{"formula": "RbCsO", "sg": "F-43m", "xc": "HSE06", "calculated least direct gap [eV]": 3.44}
{"formula": "Mg2NaRbH6", "sg": "Fm-3m", "xc": "HSE06", "calculated least direct gap [eV]": 4.07}
{"formula": "Zr6Cs12AsF33", "sg": "P1", "xc": "r²SCAN", "calculated least direct gap [eV]": 1.97}
{"formula": "WRb2N2F2", "sg": "Fmm2", "xc": "HSE06", "calculated least direct gap [eV]": 3.13, "calculated band gap with spin-orbit coupling [eV]": 1.30}